Calculated properties

We ran rev-vdW-DF2//r2SCAN+rVV10 on the etch step (*Si)SiF3 + *Si-F → *Si-*Si + SiF4(g) (SiF4 leaving, with a neighbour's F; once the site has reacted with 2 F2) on Si(110), with one F on each top Si atom (1.25 nm² cell) (remark: r2SCAN+rVV10 missed its lab check on barriers; a higher saddle may lie on the way; the saddle covers only a later part of the step) and found that its kinetic barrier is 1.07 eV.
When the reaction N-H* + HfCl4 → N-HfCl3* + HCl (first ligand exchange) on aminated monoclinic HfO2(001), with 3.8 bridging NH2 and 3.8 bridging OH per nm² (1.06 nm² cell) is calculated with r2SCAN+rVV10 (remark: this method missed its lab check on barriers; other bonds change too), the transition-state energy relative to the adsorbed state is 1.87 eV, the E_TS relative to separated reactants is -0.52 eV, the reverse barrier from the adsorbed products is 0.07 eV and the overall activation energy, largest rise from any state to a later one, with desorption included is 2.16 eV.
When the etch step (*N)2(*NH)Si(NH2) + HF(g) + NH3(g) → (*N)2SiF(NH2)···*NH2 + NH3(g) (HF adding across the Si-N back bond (to *NH), with NH3 as the proton's relay) on (0001) surface of β-Si3N4 with 6.0 NH2 nm⁻² and 6.0 NH nm⁻² (1.50 nm² cell) is calculated with ωB97M-V//r2SCAN+rVV10 (remark: r2SCAN+rVV10 missed its lab check on barriers; a lower path may exist), the ΔE‡ relative to the adsorbed state is 1.61 eV, the transition state energy with respect to the separated reactants is 0.50 eV, the energy barrier of the back reaction from an intermediate is 0.89 eV and the overall energy barrier, desorption included (largest energy rise from any state to any later state) is 1.61 eV.
We ran HSE06-D3(BJ)//r2SCAN+rVV10 with a CCSD(T) cluster correction on the etch step (*O)2Si(OH)2 + HF(g) → (*O)SiF(OH)2 + *OH (HF breaking the Si-O back bond; once the site has reacted with 1 H2O) on α-cristobalite SiO2(101) with 4.9 single silanols per nm² (1.63 nm² cell) (remark: r2SCAN+rVV10 missed its lab check on barriers) and found that its intrinsic activation barrier (referenced to the adsorbed reactants) is 1.52 eV, its TS energy relative to isolated reactants is 0.94 eV and its reverse barrier is 1.29 eV.
We ran r2SCAN+rVV10 on the reaction O-H* + InEt3 → O-InEt2* + C2H6 (first ligand exchange) on β-phase Ga2O3(010) surface after hydroxylation, with areal densities of 5.8 nm⁻² for terminal OH and 5.8 nm⁻² for bridging OH (1.37 nm² cell) (remark: this method missed its lab check on barriers) and found that its transition-state energy relative to the adsorbed state is 0.51 eV, its E_TS relative to separated reactants is -0.82 eV, its reverse barrier from the adsorbed products is 1.62 eV and its overall activation energy, largest rise from any state to a later one, with desorption included is 0.51 eV.
When the reaction SiH2Cl2(g) → SiHCl2* + H* (dissociative adsorption) at the two atoms of one dimer (bare Si and bare Si) on clean Si(001)-(2×1) surface with one P substituted just below the reaction site (2.36 nm² cell) is calculated with RPBE//r2SCAN+rVV10 (remark: r2SCAN+rVV10 missed its lab check on barriers), the transition-state energy relative to the adsorbed state is 0.29 eV, the E_TS relative to separated reactants is 0.48 eV, the reverse barrier is 2.11 eV and the overall energy barrier (largest rise from any state to a later one) is 0.48 eV.
We ran optB88-vdW//r2SCAN+rVV10 on the reaction Ru(tmm)(CO)3 → Ru(CO)3* + tmm* (Ru(tmm)(CO)3 = tricarbonyl(trimethylenemethane)ruthenium) on disordered RuO2 layer on Ru(0001), with 3.8 OH per nm² (a model of ruthenium's native oxide) (1.57 nm² cell) (remark: r2SCAN+rVV10 missed its lab check on barriers; includes a change of the surface's moments; its electronic state is in doubt; one patch of a glass that a learned potential made; the adsorbed molecule has a nearly broken bond) and found that its ΔE‡ (from the adsorbed state) is 1.62 eV.
When the reaction Hf(OiPr)4 → Hf(OiPr)3* + OiPr* (Hf(OiPr)4 = tetraisopropoxohafnium) on clean TiN(100) (1.78 nm² cell) is calculated with r2SCAN+rVV10 (remark: this method missed its lab check on barriers), the ΔE‡ (from the adsorbed state) is 1.99 eV and the E_TS relative to the separated reactants is -2.10 eV.
We ran optB88-vdW//r2SCAN+rVV10 on the reaction O-[C4H12NSi]* + MoCl5 → O-MoCl4* + [C4H12NSi]Cl* at a full inhibitor layer of bis(dimethylamino)dimethylsilane (bound by SiMe2(NMe2)2 + H* → SiC4H12N* + C2H7N; 2.0 per nm²) on amorphous TiO2 with 4.1 OH per nm² (1.46 nm² cell) (remark: not checked against measurements; one patch of a glass that a learned potential made; the adsorbed precursor is ionized, so this holds only at about one per cell) and found that its ΔE‡ (from the adsorbed state) is 1.08 eV.
When the etch step *RuBr + *Br → RuBr2(g) (the Ru is an adatom, and takes Br from the terrace) on Ru(0001) with 1.0 Br per nm² on its terrace (1.01 nm² cell) is calculated with r2SCAN+rVV10 (remark: not checked against measurements; a higher saddle may lie on the way), the ΔE‡ is 0.21 eV and the reverse barrier from the adsorbed products is 0.23 eV.
When the reaction Si-Si + H2O → Si-OH + H-Si of one molecule with one Si-Si bond in amorphous Si44O66 (SiOₓ, x = 1.5) (at the bond with the lowest transition state found) is calculated with PBE0-D3(BJ) on r2SCAN+rVV10 geometries (remark: barely checked against measurements; the glass is a bond-switching model; probably about 0.2 eV too low, to judge by coupled cluster on molecules), the E_a (from the molecule's lowest state next to the bond) is 1.46 eV.
We ran optB88-vdW//r2SCAN+rVV10 on the reaction C2H5O* → C2H4O + H* at a full inhibitor layer of ethanol (bound by EtOH + OH* → C2H5O* + H2O; 3.4 per nm²) on model native oxide of Mo: a-MoO3, 4.1 OH nm⁻² (1.46 nm² cell) (remark: r2SCAN+rVV10 missed its lab check on layers' densities and losses; from a constrained structure, not a true saddle; one patch of a glass that a learned potential made) and found that its activation energy (E_act) is 1.09 eV.
We ran RPBE//r2SCAN+rVV10 on the reaction PH3(g) → PH2* + H* (dissociative adsorption) at the two atoms of one dimer (bare Si and bare Si) on clean Si(001)-2×1, with one Sb atom in the nearest like top site that isn't bonded to the site (2.36 nm² cell) (remark: r2SCAN+rVV10 missed its lab check on barriers; the adsorbed state is at another site) and found that its transition-state energy relative to the adsorbed state is 0.69 eV.
We ran r2SCAN+rVV10 on the etch step (*NH)2(*O)Si(OH) + HF(g) + H2O(g) → (*NH)(*O)SiF(OH) + *NH2 + H2O(g) (HF breaking the Si-N back bond, with H2O as the proton's relay) on a-Si2N2O (1.7 NH2 nm⁻², 3.4 OH nm⁻², 3.4 NH nm⁻²) (at the Si that starts bonded to O at 1.62, O at 1.66, N at 1.70 and N at 1.73 Å, whose 1.73 Å bond breaks, 1.18 nm² cell) (remark: this method missed its lab check on barriers; its edge-sharing tetrahedra may be unusually reactive; one patch of a glass that a learned potential made; one site of one small amorphous model; the surface is metastable, as it has a lower form) and found that its intrinsic activation barrier (referenced to the adsorbed reactants) is 1.04 eV, its TS energy relative to isolated reactants is -0.41 eV and its reverse barrier from the adsorbed products is 1.52 eV.
We ran r2SCAN+rVV10 on the reaction MoCl5 → MoCl5* (between the inhibitors) at a full inhibitor layer of ethanol (bound by EtOH → C2H5O* + ½ H2; 6.7 per nm²), less one molecule per cell, on clean tungsten (110) surface (1.48 nm² cell) (remark: not checked against measurements; the adsorbed precursor is ionized, so this holds only at about one per cell; the inhibitors move aside, over an unknown barrier; the reference layer relaxed to a lower form; the top may be a constrained point on the way into the layer) and found that its ΔE‡ (from the adsorbed state) is 0.84 eV.
When the reaction NH2* + H* → NH3(g) (recombinative desorption) at two neighbouring top atoms (Al-NH2 and Al-H) on otherwise H-covered AlN(0001) (H on three top atoms in four, 1.00 nm² cell) is calculated with r2SCAN+rVV10 (remark: this method missed its lab check on barriers; the path was followed in a higher electronic state; the surface rearranged as it relaxed), the barrier height ΔE‡ is 2.59 eV, the reverse barrier from the adsorbed products is 0.78 eV and the overall activation energy (maximum energy increase from any state to any later state, including desorption) is 4.22 eV.
We ran r2SCAN+rVV10 on the reaction PCl3 → PCl2* + Cl* (opening one of the surface's Si-Ge bonds) on Cl-covered Si0.5Ge0.5(100)-(2×1) in which both atoms of every dimer carry one Cl each (1.22 nm² cell) (remark: this method missed its lab check on barriers; one random arrangement of the alloy) and found that its ΔE‡ (from the adsorbed state) is 2.06 eV and its E_TS relative to the separated reactants is 1.75 eV.
We ran r2SCAN+rVV10 on the reaction O-H* + Mo(NtBu)2(NMe2)2 → O-Mo(NtBu)2(NMe2)* + HNMe2 (Mo(NtBu)2(NMe2)2 = bis(tert-butylimido)bis(dimethylamido)molybdenum) at a full inhibitor layer of acetylacetone (enol) (bound by Hacac + OH* → C5H7O2* + H2O; 3.6 per nm²), less one molecule per cell, on amorphous Al2O3 film surface with an areal OH density of 7.2/nm² (1.11 nm² cell) (remark: not checked against measurements; a lower path may exist; crowded by its periodic images; one patch of a glass that a learned potential made; the slab has a lower form) and found that its ΔE‡ (from the adsorbed state) is 1.93 eV.
When the reaction Mg(C5H5)2(g) + NH2* → NH(MgC5H5)* + C5H6(g) (exchange with a surface group; the two bonds swap partners) at a surface Ga atom on H-passivated Al0.25Ga0.75N(0001), except at the reaction site (H on three top atoms in four, a neighbouring Ga bears H, 1.04 nm² cell) is calculated with r2SCAN+rVV10 (remark: not checked against measurements; a higher saddle may lie on the way; one random arrangement of the alloy; the saddle covers only a later part of the step; the surface rearranged as it relaxed), the forward barrier from the beginning of the reaction path is 2.08 eV, the E_TS relative to separated reactants is 0.30 eV and the reverse barrier from the adsorbed products is 0.60 eV.
We ran optB88-vdW//r2SCAN+rVV10 on the reaction O-H* + Ru(chd)(CO)3 → O-Ru(CO)3(chd·H)* (Ru(chd)(CO)3 = tricarbonyl(1,3-cyclohexadiene)ruthenium) on hydroxylated monoclinic ZrO2(-111), with 4.5 bridging OH per nm² (1.33 nm² cell) (remark: r2SCAN+rVV10 missed its lab check on barriers; a lower path may exist) and found that its ΔE‡ (from the adsorbed state) is 2.00 eV and its E_TS relative to the separated reactants is 1.10 eV.
When the reaction SiH4(g) → SiH3* + H* (dissociative adsorption) at two bonded surface atoms (bare Ge and bare Ge) on otherwise hydrogen-terminated Ge(110) surface (1.36 nm² cell) is calculated with HSE06-D3(BJ)//r2SCAN+rVV10 with a ωB97M-V cluster correction (remark: r2SCAN+rVV10 missed its lab check on barriers), the transition-state energy relative to the adsorbed state is 0.93 eV, the E_TS relative to separated reactants is 0.56 eV, the reverse barrier is 2.25 eV and the overall energy barrier (largest rise from any state to a later one) is 0.93 eV.
We ran HSE06-D3(BJ)//r2SCAN+rVV10 on the etch step (*C)2SiF2 + HF(g) + H2O(g) → (*C)SiF3 + *CH + H2O(g) (HF breaking the Si-C back bond, with H2O as the proton's relay; once the site has reacted with 1 HF) on H-terminated 4H-SiC(0001) (one H per surface Si atom) (0.98 nm² cell) (remark: r2SCAN+rVV10 missed its lab check on barriers; on the hexagonally stacked one of this polytype's two terraces) and found that its intrinsic activation barrier (referenced to the adsorbed reactants) is 2.57 eV and its TS energy relative to isolated reactants is 1.86 eV.
We ran rev-vdW-DF2//r2SCAN+rVV10 on the reaction AlMe3 → AlMe2* + Me* (AlMe3 = trimethylaluminium) on clean copper (111) surface (0.88 nm² cell) (remark: r2SCAN+rVV10 missed its lab check on barriers; a lower path may exist) and found that its ΔE‡ (from the adsorbed state) is 0.18 eV and its E_TS relative to the separated reactants is -0.56 eV.